Calculations on the band of the O-H stretch of weakly hydrogen-bonded OH bonded to Si (one mode per cell) at the reacting site before the step Si-O-H* + HfCl4 → Si-O-HfCl3* + HCl (earlier: SiCl4 binds at O-H and loses Cl as HCl, then H2O replaces the grafted group's Cl with OH, releasing HCl (three times)) on (101) surface of α-cristobalite SiO2 with 4.9 Q³ silanols/nm² (cell area 1.6 nm²) with PBEsol (remark: not checked against measurements) yield an infrared intensity (per cell, field normal to the surface) of 2.8 km/mol.